First-principles data

Within vdW-DF-C09, tetragonal Li<sub>2</sub>TlAlSe<sub>4</sub> [#82] is found to have an elastic constant C13 of 30.23 GPa, an elastic constant C33 of 47.77 GPa, an elastic constant C44 of 19.50 GPa, a Poisson's ratio (Hill average) of 0.331, a longitudinal speed of sound in a polycrystal of 3.306 km/s and a transverse speed of sound in a polycrystal of 1.662 km/s. rhombohedral AlGa<sub>5</sub>N<sub>6</sub> [#146] was studied in DFT-PBEsol, where its elastic constant C13 equals 94.05 GPa, its elastic constant C33 equals 385.8 GPa, its elastic constant C44 equals 93.99 GPa, its Poisson's ratio (Hill average) equals 0.259, its Vickers hardness (empirical estimate) equals 16.56 GPa and its longitudinal speed of sound in a polycrystal equals 7.713 km/s. rhombohedral Mg<sub>5</sub>S<sub>4</sub>Se [#160] was studied in DFT-PBEsol, where its elastic constant C13 equals 37.54 GPa, its elastic constant C33 equals 91.38 GPa, its elastic constant C44 equals 14.78 GPa, its Poisson's ratio (Hill average) equals 0.358, its longitudinal speed of sound in a polycrystal equals 5.786 km/s and its transverse speed of sound in a polycrystal equals 2.724 km/s. Within vdW-DF2, HfPtPd2 [P4/mmm] is found to have an elastic constant C13 of 109.7 GPa, an elastic constant C33 of 215.4 GPa, an elastic constant C44 of 69.39 GPa, a Poisson's ratio (Hill average) of 0.322, a longitudinal speed of sound in a polycrystal of 4.119 km/s and a transverse speed of sound in a polycrystal of 2.111 km/s. tetragonal Pb<sub>4</sub>CdS<sub>5</sub> [#79] was studied in DFT-PBEsol, where its elastic constant C13 equals 19.63 GPa, its elastic constant C33 equals 112.3 GPa, its elastic constant C44 equals 17.05 GPa, its Poisson's ratio (Hill average) equals 0.297, its longitudinal speed of sound in a polycrystal equals 3.529 km/s and its transverse speed of sound in a polycrystal equals 1.897 km/s. trigonal Rh<sub>4</sub>S<sub>3</sub>OCl<sub>4</sub> [#156] was studied in rVV10, where its elastic constant C13 equals 22.41 GPa, its elastic constant C33 equals 36.56 GPa, its elastic constant C44 equals 9.29 GPa and its Poisson's ratio (Hill average) equals 0.289. Zn2AlBiO6 [R3] was studied in DFT-PBEsol, where its elastic constant C13 equals 91.88 GPa, its elastic constant C33 equals 218.1 GPa, its elastic constant C44 equals 26.19 GPa, its Poisson's ratio (Hill average) equals 0.363, its longitudinal speed of sound in a polycrystal equals 5.588 km/s and its transverse speed of sound in a polycrystal equals 2.589 km/s. tetragonal Ag<sub>2</sub>Cu<sub>2</sub>TiSe<sub>4</sub> [#121] was studied in DFT-PBEsol, where its elastic constant C13 equals 50.86 GPa, its elastic constant C33 equals 95.88 GPa, its elastic constant C44 equals 19.45 GPa, its Poisson's ratio (Hill average) equals 0.340, its longitudinal speed of sound in a polycrystal equals 3.903 km/s and its transverse speed of sound in a polycrystal equals 1.923 km/s. Within DFT-HSE06, hexagonal TaNiCu [#187] is found to have an elastic constant C13 of 110.8 GPa, an elastic constant C33 of 396.6 GPa, an elastic constant C44 of 47.51 GPa, a Poisson's ratio (Hill average) of 0.346, a longitudinal speed of sound in a polycrystal of 4.809 km/s and a transverse speed of sound in a polycrystal of 2.331 km/s. Within DFT-HSE06, HfNiGa [I4mm] is found to have an elastic constant C13 of 114.4 GPa, an elastic constant C33 of 218.9 GPa, an elastic constant C44 of 59.43 GPa, a Poisson's ratio (Hill average) of 0.320, a longitudinal speed of sound in a polycrystal of 4.485 km/s and a transverse speed of sound in a polycrystal of 2.309 km/s. Within DFT-PBEsol, rhombohedral CsNa<sub>2</sub>BiBr<sub>6</sub> [#146] is found to have an elastic constant C13 of 9.36 GPa, an elastic constant C33 of 19.74 GPa, an elastic constant C44 of 5.19 GPa, a Poisson's ratio (Hill average) of 0.343, a longitudinal speed of sound in a polycrystal of 2.164 km/s and a transverse speed of sound in a polycrystal of 1.058 km/s. Within DFT-PBEsol, hexagonal NbPtCu [#187] is found to have an elastic constant C13 of 107.9 GPa, an elastic constant C33 of 453.1 GPa, an elastic constant C44 of 56.55 GPa, a Drude plasma energy (mean over directions) of 6.199 eV, a Drude plasma energy (in the basal plane) of 5.651 eV and a Drude plasma energy (along c) of 7.170 eV. ZnCd3Te4 [P3m1] was studied in DFT-PBEsol, where its elastic constant C13 equals 28.23 GPa, its elastic constant C33 equals 78.32 GPa, its elastic constant C44 equals 12.72 GPa, its Poisson's ratio (Hill average) equals 0.341, its longitudinal speed of sound in a polycrystal equals 3.285 km/s and its transverse speed of sound in a polycrystal equals 1.615 km/s. Within DFT-HSE06, tetragonal magnesium orthogermanate [#121] is found to have an elastic constant C13 of 78.17 GPa, an elastic constant C33 of 97.45 GPa, an elastic constant C44 of 50.30 GPa, a Poisson's ratio (Hill average) of 0.336, a longitudinal speed of sound in a polycrystal of 6.372 km/s and a transverse speed of sound in a polycrystal of 3.166 km/s. When Mg2GeO4 (olivine structure, Pnma) is measured, the longitudinal speed of sound is 7.31 km/s (polycrystal, bulk density 4.038 g/cm3) and the transverse speed of sound is 4.22 km/s (polycrystal, bulk density 3.97 g/cm3). tetragonal AuNi<sub>2</sub>Sn [#123] was studied in DFT-PBEsol, where its elastic constant C13 equals 158.5 GPa, its elastic constant C33 equals 197.0 GPa, its elastic constant C44 equals 82.53 GPa, its Drude plasma energy (mean over directions) equals 4.419 eV, its Drude plasma energy (in the basal plane) equals 4.700 eV and its Drude plasma energy (along c) equals 3.796 eV. TiSn2S3Se3 [P3m1] was studied in HSE06+D3(BJ), where its elastic constant C13 equals 15.44 GPa, its elastic constant C33 equals 46.05 GPa, its elastic constant C44 equals 14.89 GPa and its Poisson's ratio (Hill average) equals 0.232. Within DFT-HSE06, La2YSn [P4/mmm] is found to have an elastic constant C13 of 34.39 GPa, an elastic constant C33 of 76.70 GPa, an elastic constant C44 of 39.08 GPa, a Poisson's ratio (Hill average) of 0.242, a longitudinal speed of sound in a polycrystal of 3.585 km/s and a transverse speed of sound in a polycrystal of 2.092 km/s. rhombohedral Li<sub>3</sub>AuSe<sub>2</sub> [#167] was studied in DFT-PBEsol, where its elastic constant C13 equals 17.08 GPa, its elastic constant C33 equals 124.5 GPa, its elastic constant C44 equals 13.95 GPa, its Poisson's ratio (Hill average) equals 0.294, its longitudinal speed of sound in a polycrystal equals 3.219 km/s and its transverse speed of sound in a polycrystal equals 1.739 km/s. VIrAl2 [P4/mmm] was studied in DFT-PBEsol, where its elastic constant C13 equals 159.7 GPa, its elastic constant C33 equals 243.2 GPa, its elastic constant C44 equals 125.2 GPa, its Drude plasma energy (mean over directions) equals 4.859 eV, its Drude plasma energy (in the basal plane) equals 5.513 eV and its Drude plasma energy (along c) equals 3.171 eV. ScAl5N6 [P3m1] was studied in DFT-PBEsol, where its elastic constant C13 equals 114.5 GPa, its elastic constant C33 equals 314.1 GPa, its elastic constant C44 equals 65.88 GPa, its Poisson's ratio (Hill average) equals 0.299, its longitudinal speed of sound in a polycrystal equals 9.610 km/s and its transverse speed of sound in a polycrystal equals 5.145 km/s. rhombohedral Lu<sub>2</sub>SnSe [#166] was studied in DFT-PBEsol, where its elastic constant C13 equals 58.36 GPa, its elastic constant C33 equals 108.1 GPa, its elastic constant C44 equals 63.87 GPa, its Drude plasma energy (mean over directions) equals 3.082 eV, its Drude plasma energy (in the basal plane) equals 3.355 eV and its Drude plasma energy (along c) equals 2.446 eV. Within DFT-PBEsol, rhombohedral BaMg<sub>2</sub>P<sub>2</sub>O<sub>8</sub> [#148] is found to have an elastic constant C13 of 37.09 GPa, an elastic constant C33 of 69.36 GPa, an elastic constant C44 of 46.52 GPa, a Poisson's ratio (Hill average) of 0.212, a longitudinal speed of sound in a polycrystal of 5.958 km/s and a transverse speed of sound in a polycrystal of 3.603 km/s. hexagonal lanthanum fluoride selenide [#187] was studied in DFT (LDA), where its elastic constant C13 equals 40.94 GPa, its elastic constant C33 equals 149.9 GPa, its elastic constant C44 equals 43.05 GPa, its Poisson's ratio (Hill average) equals 0.285, its longitudinal speed of sound in a polycrystal equals 4.951 km/s and its transverse speed of sound in a polycrystal equals 2.716 km/s. Within DFT-HSE06, tetragonal PtPd<sub>2</sub>Li [#123] is found to have an elastic constant C13 of 141.7 GPa, an elastic constant C33 of 196.3 GPa, an elastic constant C44 of 85.77 GPa, a Poisson's ratio (Hill average) of 0.348, a longitudinal speed of sound in a polycrystal of 4.173 km/s and a transverse speed of sound in a polycrystal of 2.013 km/s. Within DFT-PBEsol, Sc2TiGa [P4/mmm] is found to have an elastic constant C13 of 75.07 GPa, an elastic constant C33 of 107.7 GPa, an elastic constant C44 of 85.01 GPa, a Drude plasma energy (mean over directions) of 3.632 eV, a Drude plasma energy (in the basal plane) of 4.001 eV and a Drude plasma energy (along c) of 2.748 eV. rhombohedral Ti<sub>2</sub>GaN [#166] was studied in DFT-PBEsol, where its elastic constant C13 equals 100.8 GPa, its elastic constant C33 equals 298.9 GPa, its elastic constant C44 equals 100.5 GPa, its Poisson's ratio (Hill average) equals 0.245, its longitudinal speed of sound in a polycrystal equals 7.216 km/s and its transverse speed of sound in a polycrystal equals 4.194 km/s. MnNb2Rh3 [P4/mmm] was studied in DFT-PBEsol (remark: not the ground state), where its elastic constant C13 equals 194.3 GPa, its elastic constant C33 equals 325.7 GPa, its elastic constant C44 equals 117.7 GPa, its largest spin moment on one atom equals 3.409 μB, its Poisson's ratio (Hill average) equals 0.330 and its longitudinal speed of sound in a polycrystal equals 5.661 km/s. tetragonal TiNbPd<sub>2</sub> [#123] was studied in DFT-PBEsol, where its elastic constant C13 equals 149.5 GPa, its elastic constant C33 equals 321.9 GPa, its elastic constant C44 equals 105.1 GPa and its Poisson's ratio (Hill average) equals 0.336. Within DFT-PBEsol, Cu2CdGeS4 [I-42m] is found to have an elastic constant C13 of 67.10 GPa, an elastic constant C33 of 99.47 GPa, an elastic constant C44 of 40.06 GPa, a Poisson's ratio (Hill average) of 0.336, a longitudinal speed of sound in a polycrystal of 5.038 km/s and a transverse speed of sound in a polycrystal of 2.503 km/s. Within N12, trigonal LiTlS [#156] is found to have an elastic constant C13 of 6.55 GPa, an elastic constant C33 of 11.90 GPa, an elastic constant C44 of 3.68 GPa, a Poisson's ratio (Hill average) of 0.285, a longitudinal speed of sound in a polycrystal of 2.037 km/s and a transverse speed of sound in a polycrystal of 1.117 km/s. trigonal BAl<sub>3</sub>P<sub>3</sub>As [#156] was studied in DFT-PBEsol, where its elastic constant C13 equals 47.63 GPa, its elastic constant C33 equals 220.4 GPa, its elastic constant C44 equals 36.77 GPa, its Poisson's ratio (Hill average) equals 0.280, its Vickers hardness (empirical estimate) equals 6.999 GPa and its longitudinal speed of sound in a polycrystal equals 7.267 km/s. Within DFT-PBEsol, tetragonal MgFeO<sub>2</sub> [#141] is found to have an elastic constant C13 of 116.7 GPa, an elastic constant C33 of 295.4 GPa, an elastic constant C44 of 65.44 GPa, a largest spin moment on one atom of 3.457 μB, a Poisson's ratio (Hill average) of 0.299 and a longitudinal speed of sound in a polycrystal of 7.504 km/s.